Computed values

ωB97M(2)//PBE0-D3(BJ) predicts that the gas-phase reaction SiBr4 + H2S → SiBr3(SH) + HBr (remark: not checked against measurements) has a reaction enthalpy at 298 K of 27.1 kJ/mol.